VRh4Pt (Cmmm)
functional: DFT-r2SCAN
ε″ (interband, 3 eV): 20
ε″ (interband, 5 eV): 4.5

CuSbTe (Pnma)
functional: r2SCAN+rVV10
ε″ (interband, 3 eV): 16
ε″ (interband, 5 eV): 9.8

Y7Sn3C2 (I4/mmm)
functional: DFT-r2SCAN
ε″ (interband, 0.5 eV): 27
ε″ (interband, 0.75 eV): 15
ε″ (interband, 1 eV): 13
ε″ (interband, 1.25 eV): 16
ε″ (interband, 1.5 eV): 16
ε″ (interband, 2 eV): 17

Au₂BaGe₂ (P4/nmm)
functional: DFT-r2SCAN
ε″ (interband, 3 eV): 11
ε″ (interband, 5 eV): 6.7

AlPdCaBa (R3m)
functional: r2SCAN+rVV10
ε″ (interband, 0.5 eV): 68
ε″ (interband, 0.75 eV): 40
ε″ (interband, 1 eV): 25
ε″ (interband, 1.25 eV): 24
ε″ (interband, 1.5 eV): 17
ε″ (interband, 2 eV): 6.6

HgRu₄Sc₅ (P4/mmm)
functional: DFT-r2SCAN
ε″ (interband, 3 eV): 14
ε″ (interband, 5 eV): 12

PdZnInGa (Cm)
functional: DFT-r2SCAN
ε″ (interband, 3 eV): 14
ε″ (interband, 5 eV): 5.9

ZnIr₄Nb₃ (P4/mmm)
functional: DFT-r2SCAN
ε″ (interband, 3 eV): 22
ε″ (interband, 5 eV): 13